Simulation summary

At the r2SCAN + T-matrix and Boltzmann transport level, Er at the C position in 4H-carborundum in P63mc (4H structure, erbium shifted off the quasicubic carbon site to an interstitial-like position next to the vacancy, 1×10²⁰ defects per cm³ in the +3 charge state, ignoring scattering by free carriers) (remark: this method missed its lab check on dopants that give free carriers; the defect's scattering is probably a little low) shows an average inverse relaxation time for phonon-defect scattering at 2 THz of 6.9 ns⁻¹, an average inverse relaxation time for phonon-defect scattering at 3 THz of 460 ns⁻¹, an average inverse relaxation time for phonon-defect scattering at 4 THz of 270 ns⁻¹, an average inverse relaxation time for phonon-defect scattering at 6 THz of 130 ns⁻¹, an average inverse relaxation time for phonon-defect scattering at 8 THz of 250 ns⁻¹ and an average inverse relaxation time for phonon-defect scattering at 12 THz of 250 ns⁻¹. At the r2SCAN + T-matrix and Boltzmann transport level, H on O's site in wurtzite ZnO in P63mc (charge +1, no free-carrier scattering, 1e20 defects/cm³) (remark: this method missed its lab check on dopants that give free carriers; the defect's scattering is probably a little low; the longest shear waves are probably too slow; rough, as an atom is too loosely held to be harmonic) shows an average inverse relaxation time for phonon-defect scattering at 0.5 THz of 0.15 ns⁻¹ and an average inverse relaxation time for phonon-defect scattering at 1 THz of 100 ns⁻¹. According to HSE06 (partly with r2SCAN force constants) + T-matrix and Boltzmann transport, the point defect B_C in cubic diamond (carbon) (defects of charge -1 at 1 × 10²⁰ cm⁻³, no scattering by free electrons or holes) (remark: the same calculation in r2SCAN missed its lab check on dopants that give free carriers) has an average inverse relaxation time for phonon-defect scattering at 4 THz of 0.0061 ns⁻¹, an average inverse relaxation time for phonon-defect scattering at 6 THz of 0.031 ns⁻¹, an average inverse relaxation time for phonon-defect scattering at 8 THz of 0.10 ns⁻¹, an average inverse relaxation time for phonon-defect scattering at 12 THz of 0.60 ns⁻¹, an average inverse relaxation time for phonon-defect scattering at 16 THz of 3.9 ns⁻¹ and an average inverse relaxation time for phonon-defect scattering at 24 THz of 9.7 ns⁻¹. At the r2SCAN + T-matrix and Boltzmann transport level, the point defect Ta_Ga in β-gallium sesquioxide in #12 (1×10²⁰ defects per cm³ on octahedral gallium sites, each of charge +2, ignoring scattering by free electrons and holes) (remark: this method missed its lab check on dopants that give free carriers; the defect's scattering is probably a little low; the longest shear waves are probably too slow) shows an average inverse relaxation time for phonon-defect scattering at 1 THz of 0.92 ns⁻¹. At the PBEsol (partly with r2SCAN force constants) + T-matrix and Boltzmann transport level, the point defect Gd_Mg in periclase (magnesium monoxide) (defects of charge +1 at 1 × 10²⁰ cm⁻³, no scattering by free electrons or holes) (remark: the same calculation in r2SCAN missed its lab check on dopants that give free carriers; the defect's scattering is probably a little low) shows an average inverse relaxation time for phonon-defect scattering at 2 THz of 4.4 ns⁻¹, an average inverse relaxation time for phonon-defect scattering at 3 THz of 67 ns⁻¹, an average inverse relaxation time for phonon-defect scattering at 4 THz of 430 ns⁻¹, an average inverse relaxation time for phonon-defect scattering at 6 THz of 88 ns⁻¹, an average inverse relaxation time for phonon-defect scattering at 8 THz of 110 ns⁻¹ and an average inverse relaxation time for phonon-defect scattering at 12 THz of 200 ns⁻¹. At the HSE06 (partly with r2SCAN force constants) + T-matrix and Boltzmann transport level, the point defect In_Ge in zinc-blende Ge₀.₅Si₀.₅ in #216 (ordered model, q = -1, n_def = 1×10²⁰ cm⁻³, without phonon-carrier scattering) (remark: the same calculation in r2SCAN missed its lab check on dopants that give free carriers; the real, disordered material conducts heat much less well) shows an average inverse relaxation time for phonon-defect scattering at 0.5 THz of 0.0073 ns⁻¹, an average inverse relaxation time for phonon-defect scattering at 1 THz of 0.14 ns⁻¹, an average inverse relaxation time for phonon-defect scattering at 1.5 THz of 1.3 ns⁻¹, an average inverse relaxation time for phonon-defect scattering at 2 THz of 19 ns⁻¹, an average inverse relaxation time for phonon-defect scattering at 3 THz of 73 ns⁻¹ and an average inverse relaxation time for phonon-defect scattering at 4 THz of 49 ns⁻¹. According to PBEsol (partly with r2SCAN force constants) + T-matrix and Boltzmann transport, the point defect Ni_Sn in rutile tin(IV) oxide (defect conc. 1E20/cm³, charge 0) (remark: the same calculation in r2SCAN missed its lab check) has an average inverse relaxation time for phonon-defect scattering at 1.5 THz of 0.78 ns⁻¹, an average inverse relaxation time for phonon-defect scattering at 2 THz of 2.6 ns⁻¹, an average inverse relaxation time for phonon-defect scattering at 3 THz of 43 ns⁻¹, an average inverse relaxation time for phonon-defect scattering at 4 THz of 63 ns⁻¹, an average inverse relaxation time for phonon-defect scattering at 6 THz of 79 ns⁻¹ and an average inverse relaxation time for phonon-defect scattering at 8 THz of 81 ns⁻¹. At the r2SCAN + T-matrix and Boltzmann transport level, the point defect Mn_Al in alpha-aluminum(III) oxide (q = -1, S = 5/2, without phonon–carrier scattering, n_def = 1×10²⁰ cm⁻³) (remark: this method missed its lab check on dopants that give free carriers; the defect's scattering is probably a little low; leaves out scattering by the defect's spin or reorientation) shows an average inverse relaxation time for phonon-defect scattering at 2 THz of 0.31 ns⁻¹, an average inverse relaxation time for phonon-defect scattering at 3 THz of 2.2 ns⁻¹, an average inverse relaxation time for phonon-defect scattering at 4 THz of 15 ns⁻¹, an average inverse relaxation time for phonon-defect scattering at 6 THz of 170 ns⁻¹, an average inverse relaxation time for phonon-defect scattering at 8 THz of 99 ns⁻¹ and an average inverse relaxation time for phonon-defect scattering at 12 THz of 120 ns⁻¹.